Calculated properties

crystal & system & functional & remark & electronic energy change of the reaction, ΔE [eV] & Gibbs free energy of reaction at 200 °C and 1 bar partial pressure of each gas [eV] & Gibbs free energy of reaction at 300 °C and 1 bar partial pressure of each gas [eV] & Gibbs free energy of reaction at 400 °C and 1 bar partial pressure of each gas [eV] \\
\hline
reaction MoO2Cl2(g) + 2/3 NH3(g) → Mo(s) + 1/3 N2(g) + O2(g) + 2 HCl(g) & - & RPBE//rev-vdW-DF2 & this method missed its lab check, putting depositions too far uphill & 6.00 & 4.78 & 4.57 & 4.36 \\
the reaction Ni(iPr-dad)2(g) + 2 SiH3N(CH3)2(g) → NiSi2(s) + iPr-dad(g) + CH3CHCH2(g) + 5/3 CH2CCH2(g) + 4 HCN(g) + 26/3 H2(g) & iPr-dad: 1,4-diisopropyl-1,4-diazabutadiene & rev-vdW-DF2 & this method missed its lab check, putting depositions too far uphill & 11.38 & 0.35 & -1.54 & -3.46 \\